Simulation summary

At the DFT (r2SCAN) level, Nb6SnSb in No. 200 shows a reflectance (λ = 450 nm) of 54 %, a reflectance (λ = 550 nm) of 55 %, a reflectance (λ = 633 nm) of 56 % and a reflectance (λ = 650 nm) of 57 %. According to DFT (r2SCAN), YAlB4 in Cmmm has a reflectance (λ = 450 nm) of 44 %, a reflectance (λ = 550 nm) of 45 %, a reflectance (λ = 633 nm) of 49 % and a reflectance (λ = 650 nm) of 50 %. At the DFT (r2SCAN) level, LaPtAl4Ge2 in No. 166 shows a reflectance (λ = 450 nm) of 48 %, a reflectance (λ = 550 nm) of 51 %, a reflectance (λ = 633 nm) of 54 % and a reflectance (λ = 650 nm) of 53 %. According to r²SCAN+rVV10, ZnInSnSe4 in No. 74 has a reflectance (λ = 450 nm) of 33 %, a reflectance (λ = 550 nm) of 29 %, a reflectance (λ = 633 nm) of 27 % and a reflectance (λ = 650 nm) of 26 %. According to DFT (r2SCAN), YNi5Ga7 in No. 44 has a reflectance (λ = 450 nm) of 48 %, a reflectance (λ = 550 nm) of 48 %, a reflectance (λ = 633 nm) of 48 % and a reflectance (λ = 650 nm) of 50 %. According to DFT (r2SCAN), Mo4InAlC2 in No. 187 has a reflectance (λ = 450 nm) of 45 %, a reflectance (λ = 550 nm) of 40 %, a reflectance (λ = 633 nm) of 56 % and a reflectance (λ = 650 nm) of 58 %. According to DFT (r2SCAN), Ti2CrPt in P4/mmm has a reflectance (λ = 450 nm) of 54 %, a reflectance (λ = 550 nm) of 53 %, a reflectance (λ = 633 nm) of 55 % and a reflectance (λ = 650 nm) of 56 %. At the DFT (r2SCAN) level, WNi6Rh in No. 139 shows a reflectance (λ = 450 nm) of 63 %, a reflectance (λ = 550 nm) of 65 %, a reflectance (λ = 633 nm) of 66 % and a reflectance (λ = 650 nm) of 67 %.